First-principles data

K2CuCl4·2H2O (space group No. 136), (100) face, terminated by 2 Cl over 2 H by r2SCAN meta-GGA => specific surface energy 0.19 J m-2
GaAl2N3 (space group No. 8), vacancy on the Al sublattice (VAl), 2a (0.39, 0, 0.28) by HSE06 hybrid DFT => triple acceptor level (2-/3-) above E_v 2.57 eV, triple acceptor level (2-/3-) below E_c 2.12 eV
CuSnF6 (space group No. 2), (032) face, terminated by 3 F over CuSn, from the bulk band edges by HSE06 hybrid DFT => electron affinity χ 5.74 eV
CsAgHfTe3 (space group No. 11), F substituting for Te (FTe), 2e site at (0.75, 0.25, 0.43), most favorable growth conditions for the defect by r2SCAN+rVV10 with HSE06 band edges (remark: further charges may be stable) => E_form at the VBM (q = +1) 1.11 eV, E_form at the VBM (q = -1) 2.49 eV
double perovskite Sr2MgWO6 (space group No. 87), (001) face, terminated by half a layer of Sr2O2 over MgWO4 by r2SCAN meta-GGA => theoretical E_gap at the surface 3.11 eV
moganite (SiO2) (space group No. 15), B substituting for Si (BSi), 8f (0.17, 0.25, 0.15), growth conditions giving the lowest defect formation energy by r2SCAN with HSE06 band edges (remark: further charges may be stable) => E_form at the VBM (q = 0) 1.68 eV, E_form at the VBM (q = -1) 4.60 eV
Ni0.5Co0.5Ta2O6 (space group P42/mnm), random alloy by r2SCAN+U => E_mix 0.1 meV atom⁻¹, Ω (regular solution model) 0.005 eV per shared site, net spin magnetic moment per atom 0.00 μB/atom, crystallographic density D_x 8.36 g/cm^3, excess volume relative to Vegard's law 0.0 %
Be2Ge2As3P (space group No. 5), Ni substituting for Ge (NiGe) by r2SCAN with HSE06 band edges => ZPL position for hole capture by a center of charge -2 1.06 eV, relaxation energy E_rel (hole capture, initial charge -2) 0.12 eV, mean energy of the phonons coupled to hole capture by a centre of charge -2 30 meV, lower bound on the HR factor for hole capture at charge -2 3.9, classical energy barrier for hole capture by multiphonon emission at charge -2 1.87 eV, PL peak position for radiative hole capture by the -2 charge state 0.94 eV
BaSc2Si3O10 (space group No. 11), vacancy on the Ba sublattice (VBa), at the allowed chemical potentials that minimize its formation energy by r2SCAN with HSE06 band edges => E_form at the VBM (q = +1) 4.09 eV, E_form at the VBM (q = 0) 5.02 eV, E_form at the VBM (q = -1) 5.41 eV, E_form at the VBM (q = -2) 7.41 eV
Dy3CuGeSe7 (space group No. 173), Sb substituting for Ge (SbGe), at the allowed chemical potentials that minimize its formation energy by r2SCAN with HSE06 band edges => E_form at the VBM (q = +1) 0.40 eV, E_form at the VBM (q = 0) 1.54 eV, E_form at the VBM (q = -1) 2.88 eV
WMo2Se2S4 (space group No. 156), (0001) face, terminated by Se over Mo, Se, S and W and, on the other side, terminated by S over Mo, S and S by r2SCAN+rVV10 => avg. surface energy γ_s 0.20 J m-2, cleavage energy 24.8 meV/Å², average tensile surface stress (τ_11 + τ_22)/2 0.0 N/m
tetragonal YOF, vacancy on the O sublattice (VO) by r2SCAN with HSE06 band edges (remark: further charges may be stable) => number of unpaired electrons (q = +2) 0.00, number of unpaired electrons (q = +1) 1, number of unpaired electrons (q = 0) 0.00, number of unpaired electrons (q = -1) 1, number of unpaired electrons (q = -2) 0.00
baddeleyite-type HfO2, W-Mg pair (WHf–MgHf) by HSE06 hybrid DFT (remark: the host may rearrange around Mg_Hf–W_Hf(+2)) => defect magnetic moment μ in the q = +2 state 0 μB
LiN3 (space group No. 12), (100) face, terminated by N over LiN, from the bulk band edges by HSE06 hybrid DFT => electron affinity χ 1.77 eV
B2 RhAl (space group No. 221), (100) face, terminated by half a layer of Rh over Al by r2SCAN meta-GGA => mean of the two principal surface stresses (tension positive) 2.8 N/m
GeIrSe (space group No. 4), Br substituting for Se (BrSe), 2a (0.34, 0.26, 0.94) by r2SCAN with HSE06 band edges => ZPL position for hole capture by a center of charge 0 0.76 eV, relaxation energy E_rel (hole capture, initial charge 0) 0.18 eV, mean energy of the phonons coupled to hole capture by a centre of charge 0 24 meV, lower bound on the HR factor for hole capture at charge 0 7.7, classical energy barrier for hole capture by multiphonon emission at charge 0 0.45 eV, PL peak position for radiative hole capture by the 0 charge state 0.58 eV
BaCoRhGe2 (space group No. 119), (001) face, terminated by half a layer of Ba over Ge by r2SCAN meta-GGA => μ_loc (topmost Co atoms) 0.66 μB
Zr3.75La1.25Si4 (space group No. 92), random solid solution by r2SCAN meta-GGA => volume per atom 20.5 Å3/atom
SrPtGe (space group No. 198), neutral vacancy on the Ge sublattice (VGe), germanium-rich environment by r2SCAN meta-GGA => formation energy 2.60 eV
CuAlTe2 (space group I-42d), interstitial Te by DD-RSH-CAM (remark: further charges may be stable) => transition level (0/2-) above E_v 1.88 eV, transition level (0/2-) below E_c 0.70 eV
AgBiCr2O8 (space group I-4), interstitial O by HSE06 hybrid DFT (remark: By its imaginary polar vibration the perfect crystal would distort at 0 K, and these numbers are for the undistorted form) => double donor level (2+/+) above E_v 0.58 eV, double donor level (2+/+) below E_c 1.97 eV, donor level (+/0) above E_v 1.02 eV, donor level (+/0) below E_c 1.52 eV, transition level (0/2-) above E_v 1.69 eV, transition level (0/2-) below E_c 0.85 eV
Si2(CN2)N2 (space group No. 41), S substituting for N (SN), crystallographic site 8b, atomic coordinates (0.03, 0.09, 0.06) by r2SCAN with HSE06 band edges => number of unpaired electrons (q = +1) 0.00, number of unpaired electrons (q = 0) 1, number of unpaired electrons (q = -1) 0.00
Cs9GaO4 (space group No. 140), (110) face, terminated by half a layer of Cs over Cs by r2SCAN+rVV10 => mean of the two principal surface stresses (tension positive) 0.1 N/m
Co3B (space group No. 62), (100) face, terminated by Co over B by r2SCAN meta-GGA => specific surface energy 2.81 J m-2